{"formula": "C10H13BrN2O4", "sg": "P2_1, no. 4", "xc": "r2SCAN+rVV10", "me* [mₑ]": 11.00}
{"formula": "Sc4CoRu2Sn", "sg": "R-3m, no. 166", "xc": "r²SCAN", "3d orbital population per Sc atom (occupied states)": 1.9, "occupied Sc 3d band centre relative to EF [eV]": -1.97, "3d orbital population per Co atom (occupied states)": 7.8, "occupied Co 3d band centre relative to EF [eV]": -1.95, "4d orbital population per Ru atom (occupied states)": 7.5, "occupied Ru 4d band centre relative to EF [eV]": -2.01}
{"formula": "ScRuP", "sg": "Pnma, no. 62", "xc": "r²SCAN", "ρλ product along the least favorable axis [×10⁻¹⁶ Ω m²]": 37.1}
{"formula": "TlCrWO6", "sg": "P312, no. 149", "xc": "r2SCAN+U", "nearest-neighbour bond length d(W–O) [Å]": 1.92, "nearest-neighbour bond length d(Cr–O) [Å]": 1.98, "nearest-neighbour bond length d(Tl–O) [Å]": 2.27}
{"formula": "C12H8ClFN4O7", "sg": "P-1, no. 2", "xc": "r2SCAN+rVV10 shifted to the HSE06 gap", "principal refractive index at 589 nm (42° from a)": 1.55, "refractive index n for 589 nm light polarised at 34° to the c axis": 2.10, "refractive index n at 28° from [010] (λ = 589 nm)": 2.25}
{"formula": "Na2MnAlS4", "sg": "I-4, no. 82", "xc": "r2SCAN shifted to the HSE06 gap", "long-wavelength index of refraction": 2.32, "optical dielectric constant": 5.40, "index of refraction n for 589 nm light": 2.32, "long-wavelength birefringence": 0.250, "optical birefringence at 589 nm": 0.702, "photon energy at which the direct absorption coefficient reaches 1 μm⁻¹ [eV]": 1.85}
{"formula": "TlSm2F7", "sg": "Cmmm, no. 65", "xc": "r²SCAN", "a-axis electron effective mass [mₑ]": 0.84, "effective electron mass in the c direction [mₑ]": 0.97, "electron m* (∥ b) [mₑ]": 2.8}
{"formula": "Ca2Sn2Bi", "sg": "P4/mbm, no. 127", "xc": "r2SCAN+rVV10", "hyperbolic bandwidth [eV]": 0.00, "average interband dielectric loss factor ε″ over the 800–2500 nm band": 26}